First-principles data

| crystal | space group | functional | remark | formation energy from the elements [eV per atom] |
|---|---|---|---|---|
| ordered Ta2.5Nb2.5Mn | Pmmm, orthorhombic | OFR2 | doubtful: it includes the strain energy of another functional's geometry | -0.01 |
| KLi2InF6 | R-3, rhombohedral | HSE | - | -2.89 |